DFT results

Task: estimate the r2SCAN+rVV10 with HSE06 band edges result for W in an interstitial position (W$_{\mathrm{i}}$) in orthorhombic MoO$_3$ (remark: a lower state may be missing; spin-orbit coupling matters here, and is left out; less sure for a partly filled d or f shell; an unsure finite-size correction; a charge may not be stable; the host's gap is unsure).
Answer: transition level (5+/4+) above E$_v$ 1.66 eV and transition level (5+/4+) below E$_c$ 1.59 eV

Q: What does HSE06 on r2SCAN geometries give for an O atom (bonded to 2 Ga and 1 Zn at 1.84 to 2.07 Å) in amorphous Ga-Zn-O with Ga:Zn = 1:1 (pristine structure from quench run 7) (remark: such values missed their lab check; a learned potential made the glass)?
A: The C_Q(¹⁷O) is 5.20 MHz.

Task: estimate the DFT-HSE06 result for W_Hf near the a-HfO$_2$/a-SiO$_2$ interface (0.3 Å from interface 2 in a-HfO$_2$, coordinated by 7 O) (remark: one site in one model; a metastable level; includes a wider rearrangement of the stack; not converged with the cell's size; this method missed its lab check).
Answer: 0/-2 trap level above the valence band edge of amorphous HfO$_2$ 4.14 eV

Q: What does DFT-HSE06 give for the vacancy-Si pair (V$_{\mathrm{Al}}$–Si$_{\mathrm{Al}}$) in wurtzite AlN (P6$_3$mc) (charge 0, spin 1, about C1 symmetry, nucleus: N with 3 Al at 1.81 to 1.82 Å, 3.4 Å from the atom with the most spin)?
A: The site-projected net spin of p character (PAW sphere) is 0.104 electrons.